DFT results

PbGe$_{8}$Si$_{3}$ [P3m1, No. 156] (pressure: 4 GPa) was studied in r²SCAN, where its unit-cell edge length a equals 3.953 Å, its lattice constant c equals 19.69 Å, its calculated density equals 5.438 g/cm3, its average nearest-neighbour interatomic distance equals 2.406 Å, its minimum first-shell distance around Ge equals 2.358 Å and its largest Ge–ligand distance in the first coordination shell equals 2.656 Å.